Simulation summary

At the PET-OMat-S (machine-learned potential) level, Ca2Fe2P2CN in Imma shows a polycrystalline shear wave velocity of 4.108 km/s and a Debye temperature (elastic) of 563.7 K. According to GGA-PBEsol, a beryllium-for-magnesium substitution (BeMg) (site 1 of 2) in Mg$_{3}$Pb$_{5}$S$_{8}$ in Amm2, #38 (1 in 6) (remark: doubtful: it relaxed to a cell whose proportions differ from the given one's by over 8%) has a ΔE$_{sub}$ of 1.81 eV. At the GGA-PBEsol level, a cesium-for-barium substitution (CsBa) (site 1 of 2) in Ba$_{2}$O$_{3}$Zn in C2/c, #15 (1 in 8) shows a ΔE$_{sub}$ of 3.97 eV. At the r2SCAN+rVV10 level, P substituting for Se (next to 1 Ta and 2 W) in Ta2NbWSe8 in Pmm2 (1 in 16) shows a ΔE$_{sub}$ of 1.29 eV. At the HSE level, BrO$_{2}$SrTl in P2$_{1}$/m, #11 shows a theoretical energy gap of 3.24 eV. At the HSE level, a neutral O interstitial in NaAgF4 in I4/mcm (24-atom cell) shows a theoretical widest DOS gap near the Fermi level E$_{F}$ of 3.118 eV and a theoretical highest occupied to lowest unoccupied eigenvalue gap of 2.899 eV. According to r2SCAN+D3(BJ), a bromine-for-tellurium substitution (BrTe) in SbScTe in I4/mmm, #139 (1 in 10) (remark: doubtful) has a ΔE$_{sub}$ of -0.86 eV. According to SevenNet-0 (machine-learned potential), an aluminum-for-zirconium substitution (AlZr) (site 2 of 2) in C$_{5}$Ta$_{2}$WZr$_{2}$ in Cm, #8 (1 in 6) has a ΔE$_{sub}$ of 2.45 eV. According to r²SCAN, AsCuMg in P6$_{3}$mc, #186 has a unit cell dimension a of 4.098 Å, a lattice constant c of 6.734 Å, a crystallographic density D$_{x}$ of 5.519 g/cm^3, a mean NN distance of 2.547 Å and a shortest interatomic distance d$_{min}$ of 2.486 Å. At the r²SCAN level, a (001)-oriented surface of rock-salt AgF in Fm$\bar{3}$m, #225 (9.8 Å film) shows an IP of 6.40 eV. According to vdW-DF-cx, a (311) film of IrSn2 (about 8 Å thick, with Pb for the outermost Sn) has an electronic density of states near the Fermi level (within about 0.2 eV) of 0.650 states/eV per atom. According to r2SCAN+D4, AsGa$_{2}$InSb$_{2}$ in Imm2, #44 has a heat of formation of -0.27 eV/atom. According to r2SCAN+SOC, a lead-for-indium substitution (PbIn) (site 4 of 4) in AgAuIn in P3m1, #156 (1 in 16) (remark: doubtful: it includes the strain energy of another functional's geometry) has a ΔE$_{sub}$ of 0.58 eV. At the v2-sregTM level, GeNbPt in Pnma, #62 shows an electronic density of states near the Fermi level (within about 0.4 eV) of 0.587 states/eV per atom. According to BEEF-vdW, a neutral vanadium-on-molybdenum antisite defect (site 2 of 3) in Mo$_{6}$TaV in P4/mmm, #123 (32-atom cell) has an electronic density of states near the Fermi level (within about 0.4 eV) of 0.575 states/eV per atom. At the r²SCAN level, a tin-for-bismuth substitution (SnBi) (site 2 of 2) in Bi$_{2}$InO$_{6}$Sc in R3, #146 (1 in 8) shows a unit cell dimension a of 5.780 Å, a lattice constant c of 14.49 Å, a mean dopant-site bond length (CN = 6) of 2.305 Å and a relative change in volume per atom of -1.153 %.